DFT results

Crystal; System; Functional; Remark; Result
α-quartz SiO2(10-10) with 7.6 vicinal silanols per nm²; "band of the Si-O stretch of OH bonded to Si (mixed with the motion of the slab's own bonds; the higher in wavenumber of 2 such; 5 modes per cell), cell area 1.3 nm²"; rev-vdW-DF2; -; average bond length for the stretching mode 1.630 Å
free-standing (011) slab of monoclinic (P21/c) HfO2 with 8 cation layers; 3 added O (peroxo) per side per 37 Å² cell; r2SCAN+rVV10; not checked against measurements; "surface energy γ (mean of both faces, relative to the crystal and free O2 at 0 K) 2.63 J/m²; E_rel w.r.t. monoclinic P21/c bulk and O2(g) at 0 K 763.8 meV per cation; energy change on O2 uptake by the bare film to form peroxide, per oxygen atom added (negative if favored) 0.499 eV; unsigned vacuum potential jump ΔV_vac between opposite faces 1.24 eV; ionization potential change ΔI compared with the bare slab (bulk valence band top to vacuum level, both faces averaged) 2.00 eV"